Calculated properties

Q: What does MGGAC give for Ta8CrCo15 (No. 166) (remark: doubtful)?
A: The maximum atom-resolved spin moment is 1.536 μ_B.